Computed values

At the PBE level, monoclinic MgZrTa₂O₈ in Cm, #8 (+3% (001) biaxial strain, out-of-plane dimension fixed) shows an average nearest-neighbor distance of 1.966 angstrom, a shortest Mg–X distance (X in the first shell) of 2.082 angstrom and a longest center-to-vertex distance in the Mg coordination polyhedron of 2.224 angstrom.
According to r2SCAN, trigonal Ti₂CN in P3̄m1, #164 has a N(E) within ~0.2 eV of EF of 0.376 states/eV per atom and an average vF of 4.073 10⁵ m/s.